Calculated properties

Q: What does TM give for fluorite CdF2 in Fm-3m (remark: doubtful: it includes the strain energy of another functional's geometry)?
A: The enthalpy of formation is -2.32 eV per atom.
Experiment gives it a formation enthalpy of -700.4 kJ/mol (298 K, fluorine bomb calorimetry).

Task: estimate the DFT (PBEsol) result for Cu3BS4 in No. 121.
Answer: enthalpy of formation -0.37 eV per atom